Computed values

magnesium zinc oxide (MgZnO2) in P-4m2 by SevenNet-0 (machine-learned potential) → arithmetic mean of the Voigt and Reuss shear moduli 42.45 GPa, Young's modulus (Voigt–Reuss–Hill average) 114.0 GPa, single-crystal elastic constant C11 199.1 GPa, single-crystal elastic constant C12 57.15 GPa, single-crystal elastic constant C13 107.1 GPa, single-crystal elastic constant C33 144.3 GPa
Ru-Ni-Cu compound RuNi2Cu2 in C2/m by SevenNet-l3i5 (machine-learned potential) → arithmetic mean of the Voigt and Reuss shear moduli 55.70 GPa, Young's modulus (Voigt–Reuss–Hill average) 152.8 GPa
tungsten dinitride in P-6m2 by PET-OMat-S (machine-learned potential) → arithmetic mean of the Voigt and Reuss shear moduli 214.8 GPa, Young's modulus (Voigt–Reuss–Hill average) 533.8 GPa, Poisson's ratio (Voigt–Reuss–Hill average) 0.243, polycrystalline longitudinal sound velocity 7.237 km/s, v_t (polycrystal) 4.218 km/s, Debye temperature from elastic constants 652.8 K
copper titanium chromium sulfide (Cu2TiCr3S8) in R-3m by SevenNet-0 (machine-learned potential) → arithmetic mean of the Voigt and Reuss shear moduli 34.15 GPa, Young's modulus (Voigt–Reuss–Hill average) 91.39 GPa, highest zone-center phonon frequency of the computed cell 386.3 cm⁻¹, energy relative to the composition-weighted average of CuTi2S4 and CuCr2S4 in their Fd-3m forms -8.798 meV/atom
GaInN4ScY in P2/m by LDA → arithmetic mean of the Voigt and Reuss shear moduli 82.53 GPa, Young's modulus (Voigt–Reuss–Hill average) 217.7 GPa, highest zone-center phonon frequency of the computed cell 660.4 cm⁻¹, Poisson's ratio (Voigt–Reuss–Hill average) 0.319, polycrystalline longitudinal sound velocity 6.838 km/s, v_t (polycrystal) 3.526 km/s
SSe3Sr4 in Pm-3m by SevenNet-l3i5+D3(BJ) (machine-learned potential) → arithmetic mean of the Voigt and Reuss shear moduli 24.00 GPa, Young's modulus (Voigt–Reuss–Hill average) 61.70 GPa, highest zone-center phonon frequency of the computed cell 158.8 cm⁻¹, energy relative to the composition-weighted average of SrS and SrSe in their Fm-3m forms 9.484 meV/atom, Poisson's ratio (Voigt–Reuss–Hill average) 0.285, polycrystalline longitudinal sound velocity 4.267 km/s
Cu-Sn compound CuSn4 in Ccce by PET-OMat-S (machine-learned potential) → arithmetic mean of the Voigt and Reuss shear moduli 15.04 GPa, Young's modulus (Voigt–Reuss–Hill average) 40.59 GPa, Poisson's ratio (Voigt–Reuss–Hill average) 0.349, polycrystalline longitudinal sound velocity 3.014 km/s, v_t (polycrystal) 1.451 km/s, Debye temperature from elastic constants 166.0 K
tantalum niobium vanadium oxide (TaNbV2O10) in P1 by PET-OMAD-S (machine-learned potential) → arithmetic mean of the Voigt and Reuss shear moduli 35.42 GPa, Young's modulus (Voigt–Reuss–Hill average) 97.87 GPa, highest zone-center phonon frequency of the computed cell 1025 cm⁻¹, energy relative to the composition-weighted average of NbVO5 and TaVO5 in their Cm forms 1.988 meV/atom
Ge2HfO8Zr in P2 by PBEsol → arithmetic mean of the Voigt and Reuss shear moduli 53.21 GPa, Young's modulus (Voigt–Reuss–Hill average) 145.3 GPa, highest zone-center phonon frequency of the computed cell 835.8 cm⁻¹, Poisson's ratio (Voigt–Reuss–Hill average) 0.365, polycrystalline longitudinal sound velocity 6.385 km/s, v_t (polycrystal) 2.941 km/s
BeZnGe2As2P2 in C2 by PET-MAD-S 1.6 (machine-learned potential) → arithmetic mean of the Voigt and Reuss shear moduli 49.57 GPa, Young's modulus (Voigt–Reuss–Hill average) 121.4 GPa, highest zone-center phonon frequency of the computed cell 534.9 cm⁻¹, energy relative to the composition-weighted average of ZnGeAsP and BeGeAsP in their I212121 forms 4.031 meV/atom, Poisson's ratio (Voigt–Reuss–Hill average) 0.225, polycrystalline longitudinal sound velocity 5.580 km/s
cadmium magnesium zinc selenide (CdMgZn4Se6) in P3m1 by SevenNet-0 (machine-learned potential) → arithmetic mean of the Voigt and Reuss shear moduli 17.73 GPa, Young's modulus (Voigt–Reuss–Hill average) 47.70 GPa, single-crystal elastic constant C11 74.87 GPa, single-crystal elastic constant C12 41.39 GPa, single-crystal elastic constant C13 34.24 GPa, single-crystal elastic constant C33 92.89 GPa
GeMg2O6Si in Cm by MACE-MPA-0+D3(BJ) (machine-learned potential) → arithmetic mean of the Voigt and Reuss shear moduli 57.63 GPa, Young's modulus (Voigt–Reuss–Hill average) 154.3 GPa, highest zone-center phonon frequency of the computed cell 909.0 cm⁻¹, energy relative to the composition-weighted average of MgSiO3 and MgGeO3 in their C2/m forms 9.184 meV/atom, Poisson's ratio (Voigt–Reuss–Hill average) 0.339, polycrystalline longitudinal sound velocity 7.498 km/s
Ni3RuSi8 in Pm-3m by PET-OMat-S (machine-learned potential) → arithmetic mean of the Voigt and Reuss shear moduli 41.98 GPa, Young's modulus (Voigt–Reuss–Hill average) 115.5 GPa, highest zone-center phonon frequency of the computed cell 418.4 cm⁻¹, energy relative to the composition-weighted average of NiSi2 and RuSi2 in their Fm-3m forms -35.94 meV/atom
scandium yttrium indium oxide (Sc2YInO6) in R3 by SevenNet-l3i5 (machine-learned potential) → arithmetic mean of the Voigt and Reuss shear moduli 64.82 GPa, Young's modulus (Voigt–Reuss–Hill average) 170.3 GPa, highest zone-center phonon frequency of the computed cell 603.8 cm⁻¹, energy relative to the composition-weighted average of ScInO3 and ScYO3 in their R3c forms 7.996 meV/atom, Poisson's ratio (Voigt–Reuss–Hill average) 0.314, polycrystalline longitudinal sound velocity 6.907 km/s
C3Ge2Si4Sn in Cm by PET-OMAD-S (machine-learned potential) → arithmetic mean of the Voigt and Reuss shear moduli 75.69 GPa, Young's modulus (Voigt–Reuss–Hill average) 189.3 GPa, highest zone-center phonon frequency of the computed cell 768.6 cm⁻¹, energy relative to the composition-weighted average of SnSi4Ge5 and SnSi4C5 in their Cm forms 228.2 meV/atom, Poisson's ratio (Voigt–Reuss–Hill average) 0.250, H_V (empirical estimate) 11.43 GPa
ScGaAlInO6 in R3 by SevenNet-0 (machine-learned potential) → arithmetic mean of the Voigt and Reuss shear moduli 63.56 GPa, Young's modulus (Voigt–Reuss–Hill average) 164.3 GPa, single-crystal elastic constant C11 268.4 GPa, single-crystal elastic constant C12 112.1 GPa, single-crystal elastic constant C13 62.59 GPa, single-crystal elastic constant C33 202.9 GPa
AlAs2In3PSb in Pm by PBE (remark: doubtful) → arithmetic mean of the Voigt and Reuss shear moduli 27.34 GPa, Young's modulus (Voigt–Reuss–Hill average) 69.55 GPa, Poisson's ratio (Voigt–Reuss–Hill average) 0.272, H_V (empirical estimate) 4.128 GPa, polycrystalline longitudinal sound velocity 4.233 km/s, v_t (polycrystal) 2.368 km/s
Ag5PS4 in Cmc21 by SevenNet-0 (machine-learned potential) → arithmetic mean of the Voigt and Reuss shear moduli 7.35 GPa, Young's modulus (Voigt–Reuss–Hill average) 19.52 GPa, highest zone-center phonon frequency of the computed cell 416.1 cm⁻¹, Poisson's ratio (Voigt–Reuss–Hill average) 0.328, polycrystalline longitudinal sound velocity 2.370 km/s, v_t (polycrystal) 1.199 km/s
HfO8Si2Sn in I-4m2 by MACE-MPA-0 (machine-learned potential) → arithmetic mean of the Voigt and Reuss shear moduli 90.91 GPa, Young's modulus (Voigt–Reuss–Hill average) 237.6 GPa, single-crystal elastic constant C11 361.5 GPa, single-crystal elastic constant C12 69.29 GPa, single-crystal elastic constant C13 143.4 GPa, single-crystal elastic constant C33 444.5 GPa
hafnium titanium nitride (Hf3TiN2) in Amm2 by PET-OMat-S (machine-learned potential) → arithmetic mean of the Voigt and Reuss shear moduli 107.5 GPa, Young's modulus (Voigt–Reuss–Hill average) 271.2 GPa
Hf5TiN6 in P4/mmm by PET-MAD-S 1.6 (machine-learned potential) → arithmetic mean of the Voigt and Reuss shear moduli 131.9 GPa, Young's modulus (Voigt–Reuss–Hill average) 332.2 GPa, single-crystal elastic constant C11 403.7 GPa, single-crystal elastic constant C12 210.5 GPa, single-crystal elastic constant C13 90.49 GPa, single-crystal elastic constant C33 482.0 GPa
HgSSe7Zn7 in Pm by SevenNet-l3i5 (machine-learned potential) → arithmetic mean of the Voigt and Reuss shear moduli 19.92 GPa, Young's modulus (Voigt–Reuss–Hill average) 53.38 GPa, highest zone-center phonon frequency of the computed cell 274.7 cm⁻¹, energy relative to the composition-weighted average of HgZn7S8 and HgZn7Se8 in their Pm forms 3.111 meV/atom
Mg3ZnGe2O8 in P-3m1 by PBEsol → arithmetic mean of the Voigt and Reuss shear moduli 47.80 GPa, Young's modulus (Voigt–Reuss–Hill average) 126.7 GPa, single-crystal elastic constant C11 165.3 GPa, single-crystal elastic constant C12 97.18 GPa, single-crystal elastic constant C13 65.93 GPa, single-crystal elastic constant C33 327.4 GPa
AsGaInN in P3m1 by PET-OMat-S (machine-learned potential) → arithmetic mean of the Voigt and Reuss shear moduli 14.42 GPa, Young's modulus (Voigt–Reuss–Hill average) 40.33 GPa, single-crystal elastic constant C11 67.67 GPa, single-crystal elastic constant C12 57.51 GPa, single-crystal elastic constant C13 58.28 GPa, single-crystal elastic constant C33 151.3 GPa
CN2Nb2Ta4 in C2 by PET-OMat-S (machine-learned potential) → arithmetic mean of the Voigt and Reuss shear moduli 106.3 GPa, Young's modulus (Voigt–Reuss–Hill average) 280.4 GPa, highest zone-center phonon frequency of the computed cell 670.2 cm⁻¹, energy relative to the composition-weighted average of Ta6CN2 and Nb6CN2 in their P-31m forms 1.059 meV/atom, Poisson's ratio (Voigt–Reuss–Hill average) 0.319, polycrystalline longitudinal sound velocity 5.603 km/s
C3Ge3Pb2Si4 in Cm by PET-OMat-S (machine-learned potential) → arithmetic mean of the Voigt and Reuss shear moduli 22.71 GPa, Young's modulus (Voigt–Reuss–Hill average) 58.40 GPa, highest zone-center phonon frequency of the computed cell 835.2 cm⁻¹, Poisson's ratio (Voigt–Reuss–Hill average) 0.286, polycrystalline longitudinal sound velocity 3.680 km/s, v_t (polycrystal) 2.014 km/s
tantalum niobium vanadium nitride (TaNb2V3N6) in Amm2 by PET-OMAD-S (machine-learned potential) → arithmetic mean of the Voigt and Reuss shear moduli 181.8 GPa, Young's modulus (Voigt–Reuss–Hill average) 455.8 GPa, highest zone-center phonon frequency of the computed cell 724.6 cm⁻¹, energy relative to the composition-weighted average of TaNb5N6 and TaV5N6 in their P-62m forms 25.79 meV/atom, Poisson's ratio (Voigt–Reuss–Hill average) 0.254, polycrystalline longitudinal sound velocity 7.889 km/s
PtNi3Ge2Si2 in Amm2 by PET-OMat-S (machine-learned potential) → arithmetic mean of the Voigt and Reuss shear moduli 50.35 GPa, Young's modulus (Voigt–Reuss–Hill average) 135.9 GPa, Poisson's ratio (Voigt–Reuss–Hill average) 0.350
Bi2Sb2S3Te3 in C2/m by MACE-MPA-0+D3(BJ) (machine-learned potential) → arithmetic mean of the Voigt and Reuss shear moduli 14.50 GPa, Young's modulus (Voigt–Reuss–Hill average) 37.46 GPa, Poisson's ratio (Voigt–Reuss–Hill average) 0.292
SrPbGe2O6 in P4/mmm by MACE-MPA-0 (machine-learned potential) → arithmetic mean of the Voigt and Reuss shear moduli 99.73 GPa, Young's modulus (Voigt–Reuss–Hill average) 248.5 GPa, single-crystal elastic constant C11 323.1 GPa, single-crystal elastic constant C12 51.76 GPa, single-crystal elastic constant C13 118.9 GPa, single-crystal elastic constant C33 242.4 GPa
magnesium zinc scandium oxide (MgZnSc4O8) in F-43m by rigid-ion Morse (force field) → arithmetic mean of the Voigt and Reuss shear moduli 72.80 GPa, Young's modulus (Voigt–Reuss–Hill average) 190.1 GPa, single-crystal elastic constant C11 241.8 GPa, single-crystal elastic constant C12 123.5 GPa, single-crystal elastic constant C44 83.64 GPa, highest zone-center phonon frequency of the computed cell 740.3 cm⁻¹
MgO6Si2Zn in R3 by PBE → arithmetic mean of the Voigt and Reuss shear moduli 94.48 GPa, Young's modulus (Voigt–Reuss–Hill average) 242.0 GPa, single-crystal elastic constant C11 410.4 GPa, single-crystal elastic constant C12 142.2 GPa, single-crystal elastic constant C13 71.16 GPa, single-crystal elastic constant C33 301.9 GPa